gaseous Fe(CO)4⁻, anion of: tetracarbonyliron; ωB97M-V//ωB97X-D3(BJ); spin degeneracy of the electronic ground state 2